Q: What does HSE06+D3(BJ) give for neutral Te_i in ordered GaTe0.375Se0.125S0.5 (No. 1) (32-atom cell, from the pure elements) (remark: doubtful: it includes the strain energy of another functional's geometry)?
A: The defect formation enthalpy ΔHf is 1.57 eV.

Q: What does r2SCAN give for a neutral Zr vacancy (site 2 of 2) in Zr4TiIn5 (P4/mmm) (40-atom cell, from the pure elements)?
A: The defect formation enthalpy ΔHf is 1.39 eV.